Calculated properties

Compound & Symmetry & System & Method & Result \\
\hline
CsTiSe$_{2}$ & C2/c & -1% (100) biaxial strain & HSE06 & average volume per atom 36 Å3/atom \\
Cr$_{2}$Co$_{3}$Sn$_{2}$ & R3m & (0001) in-plane biaxial strain of +2%, no out-of-plane cell relaxation & PBEsol & net spin moment 0.7 μB/atom \\